DFT results

compound, space group, system, method, remark, result
BaO₇Rh₄S, "Cm, no. 8", closely spaced dopants, DFT-PBEsol, doubtful, M_tot per cell 0.241 Bohr magnetons; largest single-site spin moment (m_max) 0.093 Bohr magnetons
In2AlF6, C2/m, "(010) surface, 10.8 Å film", DFT-HSE06, doubtful: it includes the strain energy of another functional's geometry, surface formation energy 0.17 J m-2
MgS₃Te₄Zn₆, "Cm, no. 8", "iodine substituting for tellurium (I_Te) (site 3 of 4), 1 out of 12", DFT-r2SCAN, -, calculated largest gap near E_F 1.492 eV; calculated HOMO-LUMO energy gap ΔE_HL 0.000 eV
Au7Cu2, P-31m, "Pt substituting for Au (next to 6 Au and 6 Cu), 1 in 21", TM, doubtful, electronic density of states near the Fermi level (within about 0.4 eV) 0.260 states/eV per atom
hexagonal OZr, "P6̄2m, no. 189", "cobalt substituting for zirconium (Co_Zr) (3-fold site), 1 out of 18", DFT-r2SCAN, -, lattice parameter along the a axis 5.270 Å; lattice constant c 3.179 Å; average distance from the dopant site to its 3 nearest neighbors 2.264 Å; relative change in volume per atom -0.958 %
TiW2, Fd-3m, "Hf substituting for Ti, 1 in 8", MACE-MPA-0 (machine-learned potential), -, substitutional energy -0.74 eV
Ca₂Ga₂Sr, "I4/mmm, no. 139", -, PET-MAD-S 1.6 (machine-learned potential), -, stiffness matrix element C44 16.19 GPa; VRH Poisson's ratio 0.288; longitudinal wave velocity of the polycrystalline aggregate 4.031 km/s; transverse sound velocity v_t of the polycrystalline aggregate 2.198 km/s; Debye characteristic temperature from elastic data 232.5 K
H₆IrNaRa, "F4̄3m, no. 216", "neutral iridium on the sodium site (Ir_Na), periodic cell with 36 atoms", DFT-PBEsol, -, calculated HOMO-LUMO energy gap ΔE_HL 0.000 eV
β-SO3, P21/c, -, DFT-PBEsol, -, calculated largest gap near E_F 5.890 eV; calculated HOMO-LUMO energy gap ΔE_HL 5.890 eV
PPd₅Sn, "P4/mmm, no. 123", "germanium substituting for tin (Ge_Sn), 1 out of 4", DFT (LDA), -, electronic density of states near the Fermi level (within about 0.4 eV) 0.413 states/eV per atom
BaGe₂Ni₃, "P6₃/mmc, no. 194", "neutral missing nickel atom (V_Ni) (12-fold site), 36 atoms per supercell, pure elements as reference", DFT-r2SCAN, -, energy of formation 0.80 eV
HfN₆Nb₃Ta₂, "P6̄m2, no. 187", "neutral nitrogen self-interstitial (Nᵢ), 48 atoms per supercell, pure elements as reference", DFT-r2SCAN, -, energy of formation 4.38 eV
Co₂NbNi (0001) surface, "R3̄m, no. 166", 12.3 Å slab, vdW-DF2, doubtful: it includes the strain energy of another functional's geometry, surface formation energy 2.13 J m-2
MnFe2Ni3, Amm2, "(010) surface, 5.2 Å film", DFT-PBEsol, -, calculated VBM–CBM gap 0.00 eV
ordered Cd₀.₂Zn₀.₈S₀.₄Te₀.₆ (010) surface, "Cm, no. 8", 6.2 Å slab, DFT-PBEsol, -, IP 5.51 eV
LuO₃Y, "R3̄, no. 148", -, DFT-HSE06, -, calculated direct band gap 6.066 eV